Simulation summary

Crystal	System	Functional	Minimum adsorbate–surface O–Mo distance [angstrom]
O(ads) on Mo(110) with an existing C₆H₆ coverage of 1.7 nm⁻²	surface cell area 1.75 nm²	rev-vdW-DF2	2.05